First-principles data

Calculations on In2B2PAs3 in Cm, #8 with r2SCAN+D3(BJ)-ATM (remark: doubtful: the gap is so narrow that the bands may be crossed or inverted) yield a calculated smallest direct gap of 0.047 eV.

Calculations on Cs6AlSb3 in P2_1/m, #11 with BEEF-vdW (remark: doubtful: it includes the strain energy of another functional's geometry) yield an energy of formation of -0.4 eV/atom.

Calculations on Sb_Cd (site 4 of 4) in Cd4Zn3Te7 in Imm2, #44 (1 out of 8) with LDA (remark: doubtful: the moment doesn't fit the electron count, so bands are partly filled on this k-mesh) yield a net spin moment of the cell of 0.869 μB and a largest spin moment on one atom of 0.553 μB.

Calculations on Na_Ca in Ba3Sr3Ca in P6_3/m, #176 (25% Na substitution) with rev-vdW-DF2 yield a density of states within about 0.4 eV of the Fermi level of 1.539 states/eV per atom.